Computed values

Compound & Space group & System & Method & Remark & Result & experimental value \\
\hline
CoCrS2Br2 & - & sheet, +1% biaxial strain in its plane & GGA-PBE & - & magnetic moment 0.5 Bohr magnetons per atom & - \\
PbZn5S6 & P3m1, trigonal & - & GGA-PBEsol & - & mass per unit volume 4.777 g/cm^3; mean nearest-neighbour distance 2.356 Å; cell length a 3.823 Å; c-axis length 19.95 Å; mean bond length between the Pb site and its 4 nearest neighbours 2.788 Å & - \\
GeSi2N4 & Pm, monoclinic & uniaxially strained by +1.5% along [010] & GFN1-xTB (tight binding) & - & computed smallest direct gap 4.164 eV & - \\
Ge5SnN8 & Pm & +0.5% biaxial strain in the (100) plane & PET-OMat-S (machine-learned potential) & - & volume 13 Å³/atom & - \\
Mn2TeSe & P3m1 & - & GGA-PBEsol & doubtful & N(E) within ~0.2 eV of E_F 0.437 states/eV per atom; spin polarization near the Fermi level -49.57 % & - \\
ScInN2 & R-3m, rhombohedral & ε_biax = +1.5% in the (0001) plane, all other strains zero & GGA-PBE & - & computed smallest direct gap 2.291 eV & - \\
GaAlAs2 & C222, orthorhombic & +1.5% (010) biaxial strain & GGA-PBE & - & computed energy band gap 0.7 eV & - \\
Na2TaNbO6 & P4/m, tetragonal & - & HSE06@PBE & - & computed energy band gap 3.8 eV & - \\
rock-salt AgI & - & +1.6% (001) biaxial strain & HSE06@PBE & - & computed smallest direct gap 3.465 eV & unstrained AgI (wurtzite, P63mc): band gap 2.8 eV (300 K) \\
Sc3La & Fm-3m, cubic & - & r2SCAN meta-GGA & - & volume 28 Å³/atom & - \\
Cu2ScGaO4 & P-3m1 & - & GGA-PBE & - & m_e* 0.47 mₑ & - \\
inverse perovskite Ba3PbO & - & -2.4% (001) biaxial strain & PBE+D3(BJ) & - & E_strain 10.66 meV atom⁻¹; average in-plane stress (σ_xx + σ_yy)/2 (tensile > 0) -2.228 GPa & - \\
TaNbW2 & C2/m, monoclinic & 44% unlike-species pairs, C2/m ordering & GGA-PBEsol & - & N(E) within ~0.4 eV of E_F 0.683 states/eV per atom; E − E(P2/m ordering) -2.124 meV atom⁻¹ & - \\
LuGaO3 & P6_3/mmc, hexagonal & -0.5% (0001) biaxial strain & PBEsol+D3(BJ) & - & E_strain 0.445 meV atom⁻¹; average in-plane stress (σ_xx + σ_yy)/2 (tensile > 0) -1.230 GPa & - \\
zinc-blende SnGe & - & - & RPBE & without LO-TO splitting & maximum zone-center phonon frequency (no LO-TO splitting) 212 cm⁻¹ & - \\
La3ScO6 & Cm, monoclinic & - & GGA-PBE & - & m_e* 0.76 mₑ & - \\